Calculated properties

Y2LuGaO in P4/mmm, at 15 GPa
functional: r²SCAN+rVV10
density of states within about 0.2 eV of the Fermi level: 0.438 states/eV per atom

Pb3SiGe4 in Amm2, on the lattice of Sn3SiGe4
functional: optB88-vdW
density of states within about 0.2 eV of the Fermi level: 0.169 states/eV per atom

CuAuTe2 in P3m1
functional: HSE06
density of states within about 0.2 eV of the Fermi level: 0.547 states/eV per atom
mean Fermi velocity: 6.440 10⁵ m/s

Ti3Cu in I4/mmm
functional: optB88-vdW
density of states within about 0.2 eV of the Fermi level: 1.447 states/eV per atom
mean Fermi velocity: 1.855 10⁵ m/s